DFT results

| formula | case | method | remark | result |
|---|---|---|---|---|
| a free-standing (100) film of 6 cation layers cut from monoclinic (P21/c) ZrO2 | with 2 H2O taken up on each face per 28 Å² cell | r2SCAN+rVV10 | not checked against measurements | mean cation q_Bader (cation layer 1 from the surface, two-face average) 2.67 e; mean cation q_Bader (cation layer 2 from the surface, two-face average) 2.67 e; mean cation q_Bader (cation layer 3 from the surface, two-face average) 2.67 e |
| isolated slab with 6 metal-atom layers built from bulk P42/nmc Hf0.5Zr0.5O2 in the (001) orientation | uncapped, 1×2 surface supercell, Hf and Zr each occupying every other cation plane, face indexed on a 3.6 × 3.6 × 5.2 Å lattice | r2SCAN+rVV10 | not checked against measurements; it may have no barrier to the lower form; only metastable | mean cation q_Bader (cation layer 1 from the surface, two-face average) 2.60 e; mean cation q_Bader (cation layer 2 from the surface, two-face average) 2.66 e; mean cation q_Bader (cation layer 3 from the surface, two-face average) 2.67 e |
| freestanding (010)-oriented monoclinic HfO2 (P21/c) thin film with a thickness of 7 cation layers | uncovered surfaces | r2SCAN+rVV10 | not checked against measurements | mean cation q_Bader (cation layer 1 from the surface, two-face average) 2.61 e; mean cation q_Bader (cation layer 2 from the surface, two-face average) 2.64 e; mean cation q_Bader (cation layer 3 from the surface, two-face average) 2.65 e; mean cation q_Bader (cation layer 4 from the surface, two-face average) 2.65 e |
| freestanding anatase (I41/amd) TiO2 (110) slab with 18 cation layers | uncovered surfaces | r2SCAN+rVV10 | not checked against measurements | mean cation q_Bader (cation layer 1 from the surface, two-face average) 2.21 e; mean cation q_Bader (cation layer 2 from the surface, two-face average) 2.28 e; mean cation q_Bader (cation layer 3 from the surface, two-face average) 2.35 e; mean cation q_Bader (cation layer 4 from the surface, two-face average) 2.35 e; mean cation q_Bader (cation layer 5 from the surface, two-face average) 2.36 e; mean cation q_Bader (cation layer 6 from the surface, two-face average) 2.35 e |